DFT results

Within LAK on r2SCAN geometries, an O atom (bonded to 2 In and 1 Ga at 1.86 to 2.15 Å) in amorphous In-Ga-Zn-O (In:Ga:Zn = 1:4:1) (defect-free, melt-quenched sample 1) (remark: such values missed their lab check; a learned potential made the glass) is found to have a quadrupole coupling C_Q of ¹⁷O of 4.70 MHz.
An O atom (bonded to 2 In and 2 Zn at 2.01 to 2.23 Å) in amorphous In-Ga-Zn-O (In:Ga:Zn = 3:1:2) (defect-free, melt-quenched sample 7) was studied in r2SCAN with semicore states (remark: such values missed their lab check; a learned potential made the glass), where its quadrupole coupling C_Q of ¹⁷O equals 1.57 MHz.
An O atom (bonded to 1 In and 2 Ga; 2.90 Å from the defect) at interstitial H (charge +1; as a hydroxyl; nearest metals Ga at 2.4 Å, Zn at 2.6 Å, In at 2.7 Å, Ga at 2.8 Å and In at 2.9 Å) in amorphous In-Ga-Zn oxide (In:Ga:Zn = 2:2:1) was studied in LAK on r2SCAN geometries (remark: such values missed their lab check; a learned potential made the glass), where its quadrupole coupling C_Q of ¹⁷O equals 4.95 MHz.
An O atom (bonded to 1 In, 2 Ga and 1 Zn; 2.86 Å from the defect) at interstitial H (charge -1; as H on metal; nearest metals Ga at 1.6 Å, Zn at 1.8 Å, Zn at 2.9 Å, Ga at 3.1 Å and Zn at 3.5 Å) in amorphous InGaZnO4 (a-InGaZnO4) was studied in LAK on r2SCAN geometries (remark: such values missed their lab check; a learned potential made the glass; usually not the lowest form at this charge; includes a lasting rearrangement of the glass), where its quadrupole coupling C_Q of ¹⁷O equals -2.34 MHz.
An O atom (bonded to 1 In, 1 Ga and 1 Zn; 3.82 Å from the defect) at interstitial H (charge -1; as a hydroxyl; nearest metals In at 2.6 Å, Zn at 2.6 Å, In at 2.6 Å, In at 2.6 Å and Zn at 2.7 Å) in amorphous In-Ga-Zn oxide (In:Ga:Zn = 2:1:1) was studied in LAK on r2SCAN geometries (remark: such values missed their lab check; a learned potential made the glass; it may ionize in a larger cell; metals trap two of the electrons, and in HSE06 such forms are almost never as stable as charge +1), where its quadrupole coupling C_Q of ¹⁷O equals 5.29 MHz.
Within LAK on r2SCAN geometries, an O atom (bonded to 2 In and 2 Zn; 3.19 Å from the defect) at an O vacancy (charge +2; the missing O was bonded to 2 In and 1 Ga; nearest metals In at 2.3 Å, In at 2.3 Å, Ga at 2.4 Å, Zn at 2.6 Å and Zn at 3.4 Å) in amorphous In-Ga-Zn-O (In:Ga:Zn = 4:2:3) (remark: such values missed their lab check; a learned potential made the glass) is found to have a quadrupole coupling C_Q of ¹⁷O of -1.93 MHz.
An O atom (bonded to 2 In and 1 Ga; 3.54 Å from the defect) at an O vacancy (charge 0; the missing O was bonded to 1 In and 2 Ga; nearest metals Ga at 2.0 Å, In at 2.0 Å, Ga at 2.7 Å, Ga at 3.2 Å and In at 3.5 Å) in a-InGaO (In:Ga = 3:1) was studied in HSE06 on r2SCAN geometries (remark: such values missed their lab check; a learned potential made the glass), where its quadrupole coupling C_Q of ¹⁷O equals 5.37 MHz.
Within DFT (r2SCAN), an O atom (bonded to 2 In and 1 Zn; 3.43 Å from the defect) at an O vacancy (charge +2; the missing O was bonded to 3 In; nearest metals In at 2.2 Å, In at 2.9 Å, In at 3.0 Å, Zn at 3.1 Å and Ga at 3.6 Å) in amorphous In-Ga-Zn oxide (In:Ga:Zn = 2:1:2) (remark: such values missed their lab check; a learned potential made the glass) is found to have a quadrupole coupling C_Q of ¹⁷O of 5.21 MHz and a field-gradient asymmetry η of 0.70.